First-principles data

compound, space group, method, BaMgO₂–BaCdO₂ mixing energy (P3121 endmembers as reference) [meV atom⁻¹]
Ba3MgCd2O6, C2, WC, 1.419